DFT results

bare monoclinic HfO2(-111), surface O atom (bonded to 3 Hf, and to Hf of the adsorbate; 0.4 Å below the adsorbate-free surface's top heavy atom) beside intact adsorbed HfCp(NMe2)3, coverage 0.76 per nm²
functional: r2SCAN on r2SCAN+rVV10 geometries
net Bader charge of the oxygen atom in the ground state: -1.37 e
q_Bader(O) with the core hole (hole charge included): -0.83 e

cyclo-CCH2CH2CH(O)CHCH2CH2CH_ads at the Rh(211) surface
functional: RPBE//rev-vdW-DF2
remark: the same calculation in rev-vdW-DF2 missed its lab check
E_f [H2O(g)/CH4(g)/H2(g) reference]: 9.86 eV

OH-covered a-SiO2 with 4.1 OH sites per nm², reaction O-H* + SiHCl3 → O-SiCl3* + H2 (first ligand exchange), cell area 1.45 nm²
functional: HSE06-D3(BJ)//r2SCAN+rVV10 with a ωB97M-V cluster correction
remark: not checked against measurements; one patch of a glass that a learned potential made
reactant Ead (negative for exothermic adsorption): -0.75 eV
reaction energy from separated reactants to separated products: -1.16 eV
pre-desorption reaction energy E_rxn (vs. separated reactants): -1.22 eV
desorption energy of the gas-phase product: 0.05 eV

bare Si0.25Ge0.75(001)-2×1 surface, reaction Si2H6(g) → Si2H5* + H* (dissociative adsorption) at the two atoms of one dimer (bare Si and bare Si), 2.51 nm² supercell
functional: r2SCAN+rVV10
remark: this method missed its lab check on barriers; one random arrangement of the alloy
activation energy with respect to the adsorbed reactant: 0.13 eV
ΔE‡ measured from the infinitely separated reactants: -0.39 eV
reverse reaction barrier: 2.08 eV
maximum uphill energy along the reaction pathway, from any state to any later one: 0.13 eV

Ru(0001)-(2×2) with 0.25 ML of O in hcp sites, O atom (in CO; bonded to C) of the adsorbed product of the step Ru(dmbd)(CO)3 → Ru(dmbd)(CO)2* + CO* (dmbd = 2,3-dimethylbutadiene), areal coverage of 0.99 per square nanometer
functional: r2SCAN on r2SCAN+rVV10 geometries
remark: the product may have lower forms
net Bader charge of the oxygen atom in the ground state: -1.14 e
q_Bader(O) with the core hole (hole charge included): -0.72 e
increase in the adsorbate's Bader electron population with the core hole (an overestimate of the charge transfer): 0.97

isolated V⁰–Xe⁰ atom pair, lowest-energy state found, with respect to the isolated atoms
functional: scalar-relativistic r2SCAN
remark: not checked against measurements
pair interaction energy at an interatomic distance of 0.3 Å: 7899.1 eV
pair interaction energy at an interatomic distance of 0.35 Å: 5343.4 eV
pair interaction energy at an interatomic distance of 0.4 Å: 3766.3 eV
pair interaction energy at an interatomic distance of 0.45 Å: 2736.7 eV
pair interaction energy at an interatomic distance of 0.5 Å: 2005.0 eV
pair interaction energy at an interatomic distance of 0.6 Å: 1096.6 eV

InGaZnO4 in a low-density amorphous state at 4.75 g/cm³, In atom (neighbours O at 1.99, 2.02, 2.15 and 2.24 Å; nearest metal Ga at 2.90 Å; 2.22 Å from the defect) at an O vacancy (charge +2; the missing O was bonded to 2 In and 1 Ga; nearest metals In at 2.2 Å, Ga at 2.3 Å, Zn at 2.8 Å and In at 3.3 Å)
functional: HSE06 on r2SCAN geometries
remark: such values missed their lab check, which had only other elements; a learned potential made the glass; includes a lasting rearrangement of the glass
¹¹⁵In quadrupolar coupling constant C_Q: 646 MHz
EFG tensor asymmetry: 0.84

α-GeSe [#62], tin-for-selenium substitution, atoms exchanged with reservoirs of the pure elements
functional: HSE
remark: not checked against measurements
defect formation energy E^f for a mid-gap Fermi level: 2.17 eV
most stable charge state with the Fermi level at midgap: 0.00 e
formation energy at the VBM for charge state 0: 2.17 eV
formation energy at the VBM for charge state -1: 2.98 eV
formation energy at the VBM for charge state -2: 3.79 eV

wurtzite GaN with Ti on 18.8% of the cation sites and compensating vacancies on 6.25% of the cation sites, stress-free, one quasi-random Ga36Ti9N48 cell, single domain
functional: r2SCAN+rVV10
remark: not checked against measurements
piezoelectric stress constant e33: 1.08 C m⁻²
piezoelectric stress constant e31: -0.32 C m⁻²
piezoelectric stress constant e15: -0.17 C m⁻²
effective thin-film piezoelectric coefficient e31,f: -0.68 C m⁻²

wurtzite Al0.67Sc0.33N in which Zn replaces 12.5% of the cations and 4.17% of the N sites are left vacant for charge compensation, zero pressure, single Al26Sc16Zn6N46 SQS realization, uniform (no nucleation or domain walls) switching through the layered hexagonal structure
functional: LDA
remark: the same calculation in r2SCAN+rVV10 missed its lab check; real films switch at far lower fields
homogeneous-switching coercive field from the path's steepest slope, forward: 8.8 MV/cm
intrinsic coercive field from max. dE/dP along the path, backward switching: 3.7 MV/cm

Fe_Mo–H_ad complex in free-standing monolayer 2H-MoS2
functional: HSE
remark: not checked against measurements
pairing energy (neutral defects, energy cost of separating the pair): 1.76 eV

wurtzite AlN, titanium–hydrogen complex (Ti_{Al}–H_{i}), charge 0, Cs symmetry, local vibrational mode: the highest of 3, mainly a stretch of Ti-H
functional: r²SCAN
H→D isotope shift of the defect's harmonic vibrational frequency: -521.3 cm-1
harmonic H/D frequency ratio with the defect's H replaced by D: 1.398